First-principles data

Crystal	Space group	Case	Theory	Remark	Result
RuPd₂Pt₆	#71	-	vdW-DF2	-	spin polarisation near the Fermi level -2.71 %
Pt2S2SeTe	Cm	-	HSE06	doubtful: the average over energy may be far from the value at the Fermi level itself, and can even change the other way	density of states within about 0.4 eV of the Fermi level 0.086 states/eV per atom
Y₃TiO₆	#146	-	HSE06	-	magnetic moment 0.10 μB/atom
Y₃BiC₆N₁₂	#146	-	PBEsol	doubtful	electron effective mass 1.48 m_e
Pt₃AgCu₄	#25	-	HSE03	-	volume 14.0 Å³/atom
CsCrTe2	R3m	neutral F interstitial, 28-atom cell	r2SCAN+rVV10	-	net spin moment of the cell 20.05 μB; largest spin moment on one atom 3.386 μB
vanadium(II) oxide(100)	#129	9.8 Å thick film	r2SCAN+D3(BJ)	-	calculated band gap 0.00 eV
MgAg₃In₃	-	(0001) slab, about 11 Å thick, orientation given in the ordered crystal's axes, with thallium in place of the outermost indium	HSE06	doubtful	work function 3.83 eV
Pt₇Ni	#225	neutral boron at an interstitial site, 32 atoms/cell	PBEsol	doubtful	net spin moment of the cell 5.788 μB
Pt₇Cu₂	#162	nickel-for-copper substitution, 1/6 substitution	r2SCAN	-	lattice constant a 4.740 Å; lattice constant c 6.740 Å; mean distance from the doped site to its 12 nearest neighbours 2.712 Å; change in volume per atom -0.005 %
Ba₂Sc₂Sb₂P(100)	#139	4.9 Å thick film	HSE06	-	calculated band gap 0.00 eV
PtAu₂(112̄0)	#164	7.1 Å thick film	GAM	-	work function 4.84 eV
calcium monoaluminate	#11	cadmium-for-calcium substitution, 1/4 substitution	PBEsol	-	calculated widest gap near the Fermi level 3.772 eV; calculated gap between filled and empty levels 3.772 eV
Mo₃GaSe₃	#176	lead-for-gallium substitution, 1/4 substitution	SevenNet-l3i5 (machine-learned potential)	-	substitution energy 0.21 eV
Ta₂PtPd₄(100)	#12	4.4 Å thick film	r2SCAN+rVV10+SOC	-	work function 4.53 eV
TiW₂	#139	-	r2SCAN+SOC	-	volume 15.9 Å³/atom
LiNbTe₂	#194	neutral niobium-on-tellurium antisite defect, relative to the pure elements, supercell of 32 atoms	r2SCAN	doubtful: it includes the strain energy of another functional's geometry	formation energy 4.78 eV
Eu₂CoS₂Te₂O₁₄	#2	nitrogen-for-oxygen substitution (site 7 of 7), 1/28 substitution	PBEsol	-	net spin moment of the cell 25 μB; largest spin moment on one atom 6.245 μB
Sn₂Si₆C₇Ge	#8	neutral carbon vacancy (site 4 of 7), 32 atoms/cell	PBEsol	-	density of states within about 0.4 eV of the Fermi level 0.125 states/eV per atom
Te₄O₉	#148	bromine-for-tellurium substitution (6-fold site), 1/8 substitution	HSE06	-	calculated widest gap near the Fermi level 2.262 eV; calculated gap between filled and empty levels 0.855 eV; net spin moment of the cell 1 μB; largest spin moment on one atom 0.180 μB
MgCd4HgS6	Cm	-	LDA	-	calculated widest gap near the Fermi level 0.813 eV; calculated gap between filled and empty levels 0.813 eV
B2 ScIr	Pm-3m	(110) surface, 11.3 Å film	r2SCAN	-	work function 4.24 eV
Mg2ScPd2	P-3m1	-	HISS	-	density of states within about 0.2 eV of the Fermi level 0.430 states/eV per atom
L12 Pt₃In	-	tantalum-for-indium substitution, 1/8 substitution	r2SCAN	-	substitution energy -2.19 eV
PdAl₂	#225	-	MEAM (force field)	-	volume 15.7 Å³/atom
Ru₇Co	#187	-	r2SCAN	-	volume 13.2 Å³/atom
Rh₄Bi₃PS₄	#146	-	HSE06	-	onset of strong absorption (10 per μm) 1.601 eV; reflectance at 589 nm 49.68 %; refractive index at 589 nm 4.808; extinction coefficient at 589 nm 2.117; refractive index at 193 nm 1.685; extinction coefficient at 193 nm 2.223
MgBi₂Te₄	#166	nanosheet, 2-layer stack	LDA	-	electron effective mass 0.09 m_e
HfTiPdCu	#99	-	PBEsol	-	elastic constant C33 214.3 GPa; elastic constant C44 93.15 GPa; Poisson's ratio (Hill average) 0.310; longitudinal speed of sound in a polycrystal 4.789 km/s; transverse speed of sound in a polycrystal 2.512 km/s; elastic Debye temperature 333.9 K
Sc₃Pd₂	#148	hafnium-for-scandium substitution (10-fold site), 1/18 substitution	r2SCAN-L	-	density of states within about 0.4 eV of the Fermi level 1.089 states/eV per atom
TaNb₂CN₂	#156	-	r2SCAN+SOC	-	density of states within about 0.4 eV of the Fermi level 0.299 states/eV per atom
MgAu₈Ga₂	#2	neutral gallium vacancy, 33 atoms/cell	PBEsol	-	density of states within about 0.4 eV of the Fermi level 0.265 states/eV per atom